Calculated properties

Q: What does transition-state theory on rev-vdW-DF2//r2SCAN+rVV10 give for the reaction Ru(tmm)(CO)3 → Ru(tmm)(CO)2* + CO (Ru(tmm)(CO)3 = tricarbonyl(trimethylenemethane)ruthenium) at a full inhibitor layer of butanethiol (bound by BuSH + F* → C4H9S* + HF; 4.2 per nm²), less one molecule per cell, on amorphous HfO2 with 6.7 F per nm² (1.19 nm² cell, gas at 10 Pa) (remark: not checked against measurements; one patch of a glass that a learned potential made; the slab has a lower form; with estimated vibrations)?
A: The log10(net TOF / s⁻¹) at 150 °C, without competing reactions is -16.6, the log10(net TOF / s⁻¹) at 250 °C, without competing reactions is -13.6 and the log10(net TOF / s⁻¹) at 350 °C, without competing reactions is -11.6.